Calculated properties

formula, space group, case, method, remark, result, lab value
In3P2As (11-20) surface, "P3m1, trigonal", thickness t = 10.5 Å, PBEsol, -, electron affinity χ 4.15 eV, -
C15 ScNi2, -, "neutral scandium on the nickel site (Sc_Ni), 24-atom supercell, Ni-rich conditions", PBEsol, -, formation energy 3.05 eV, -
FeMoSi2, "P21, monoclinic", -, PBE, -, N(E) within ~0.2 eV of E_F 0.755 states/eV per atom; electron spin polarization in an energy window around E_F 1.20 %; largest on-site spin moment 0.656 μB, -
CaSrZr2O6, "Amm2, orthorhombic", -, PBEsol, -, unit cell dimension a 8.187 Å; lattice parameter b 5.780 Å; c-axis length 5.958 Å; calculated density 4.784 g/cm³; ⟨d_NN⟩ 2.099 Å; mean Ca–neighbor distance (12 nearest neighbors) 2.912 Å, -
NiAsSe, P213, "(001) surface, 8.8 Å film", r²SCAN, doubtful: it includes the strain energy of another functional's geometry, surface energy σ 0.53 J/m^2, -
Li2AgSn, "F-43m, cubic", "gold substitutional on silver (Au_Ag), 1-in-8 replacement", r²SCAN, -, "unit cell dimension a 6.527 Å; doped-site bond distance d_avg, averaged over the 8 nearest neighbours 2.812 Å; change in average atomic volume -0.319 %", -
RhCoAl2, P4/mmm, "neutral Co vacancy, 32-atom cell, from the pure elements", PET-OMat-S (machine-learned potential), -, formation energy 1.18 eV, -
hexagonal La2O3 (11-20) surface, "P-3m1, trigonal", thickness t = 7.8 Å, HSE06@PBE, -, electron affinity χ 0.99 eV, La2O3 (P-3m1): electron affinity = 1.9 eV